calcium copper oxychloride (Ca2CuO2Cl2) in #139, (100) facet, 3.8 Å film | DFT (LDA) | surface energy γ: 0.81 J m-2
BaH2 in Pnma, (010) surface, 6.2 Å film | DFT (PBE) (remark: doubtful: it includes the strain energy of another functional's geometry) | surface energy γ: 0.45 J m-2